Simulation summary

## bare (001) face of TiSi$_{2}$ in the C54 structure versus a-SiO$_{2}$ with an areal OH density of 4.1 nm⁻², initial uptake of (benzene)(1,3-cyclohexadiene)ruthenium with no inhibitor, partial pressure of the precursor: 10 Pa
transition-state theory on r²SCAN+rVV10 (no better than guessing on published processes) results
remark: this method missed its lab check on sticking probabilities; first steps on ideal surfaces, not a film's selectivity; one patch of a glass that a learned potential made; the limits are for a further step that takes 1 s or no time; the slab has a lower form; this approach missed its lab check on selectivity; uptake on SiO2 may be too low; uptake on TiSi2(001) may be too high
lower bound of log10 of the TiSi$_{2}$(001)-to-SiO$_{2}$ uptake-rate ratio at 150 °C: 1.6
lower bound of log10 of the TiSi$_{2}$(001)-to-SiO$_{2}$ uptake-rate ratio at 250 °C: 2.3
lower bound of log10 of the TiSi$_{2}$(001)-to-SiO$_{2}$ uptake-rate ratio at 350 °C: 2.8
upper limit of the common logarithm of the ratio of the uptake rate on the (001) surface of TiSi$_{2}$ to that on SiO$_{2}$ at 150 °C: 4.2
upper limit of the common logarithm of the ratio of the uptake rate on the (001) surface of TiSi$_{2}$ to that on SiO$_{2}$ at 250 °C: 7.1
upper limit of the common logarithm of the ratio of the uptake rate on the (001) surface of TiSi$_{2}$ to that on SiO$_{2}$ at 350 °C: 9.0